| formula | symmetry | measured | functional | result |
|---|---|---|---|---|
| CuGaSnSe4 | No. 82 | CuGaSnSe4 (tetragonal): density 5.42 g/cm³ (calculated from X-ray cell) | r2SCAN+rVV10 | ρ_calc 5.49 g/cm³; ΔE vs. competing phases 12 meV atom⁻¹; cohesive energy 3.56 eV/atom |
| Na2Li3AuS3 | No. 66 | - | r2SCAN meta-GGA | ρ_calc 3.53 g/cm³; ΔE vs. competing phases 41 meV atom⁻¹; cohesive energy 3.33 eV/atom |
| Mn3Ni4Sn | No. 139 | - | r2SCAN meta-GGA | ρ_calc 8.21 g/cm³; ΔE vs. competing phases 34 meV atom⁻¹; cohesive energy 4.18 eV/atom; DOS at the Fermi level 0.48 per eV per atom |
| Sr2Ni2O3F2 | Fmmm | - | r2SCAN meta-GGA | ρ_calc 5.27 g/cm³; ΔE vs. competing phases 329 meV atom⁻¹; cohesive energy 4.85 eV/atom |
| La2GeI2 | No. 164 | - | vdW-DF-cx | ρ_calc 5.46 g/cm³; ΔE vs. competing phases -2 meV atom⁻¹ |
| TaVN | No. 156 | - | r2SCAN meta-GGA | ρ_calc 11.37 g/cm³; cohesive energy 6.74 eV/atom; DOS at the Fermi level 0.48 per eV per atom |
| BaSn2As2 | No. 164 | - | r2SCAN meta-GGA | ρ_calc 5.46 g/cm³; ΔE vs. competing phases 45 meV atom⁻¹; cohesive energy 3.45 eV/atom |
| cubic cesium titanium iodide | - | - | r2SCAN+rVV10 | ρ_calc 4.79 g/cm³; ΔE vs. competing phases -64 meV atom⁻¹; cohesive energy 3.02 eV/atom |
| CsTaSe3 | No. 194 | - | HSE06 hybrid DFT | ρ_calc 5.77 g/cm³; ΔE vs. competing phases 30 meV atom⁻¹ |
| CaCu3Ir4O12 | Im-3 | - | r2SCAN meta-GGA | ρ_calc 9.54 g/cm³; ΔE vs. competing phases 57 meV atom⁻¹; cohesive energy 4.89 eV/atom; DOS at the Fermi level 0.34 per eV per atom |
| NaLaTiO4 | P4/nmm | - | r2SCAN meta-GGA | ρ_calc 4.91 g/cm³; ΔE vs. competing phases -1 meV atom⁻¹; cohesive energy 6.25 eV/atom |
| MgOsSi | No. 43 | - | r2SCAN meta-GGA | ρ_calc 9.63 g/cm³; cohesive energy 4.96 eV/atom |
| VFeB | No. 189 | - | DFT (PBE) | ρ_calc 6.84 g/cm³; ΔE vs. competing phases -9 meV atom⁻¹; cohesive energy 6.10 eV/atom; DOS at the Fermi level 0.73 per eV per atom |
| silver antimony telluride (AgSbTe2) | No. 166 | AgSbTe2 (Fm-3m): density 7.12 g/cm³ (composition possibly Ag19Sb29Te52) | r2SCAN+rVV10 | ρ_calc 7.22 g/cm³; ΔE vs. competing phases 9 meV atom⁻¹; cohesive energy 2.82 eV/atom; DOS at the Fermi level 0.25 per eV per atom |
| Ba2SrPuO6 | No. 14 | - | r2SCAN meta-GGA | ρ_calc 6.80 g/cm³; ΔE vs. competing phases -36 meV atom⁻¹; cohesive energy 5.69 eV/atom |
| CsNb(PO4)2 | No. 12 | - | DFT (PBE) | ρ_calc 3.22 g/cm³; ΔE vs. competing phases -26 meV atom⁻¹; cohesive energy 5.72 eV/atom |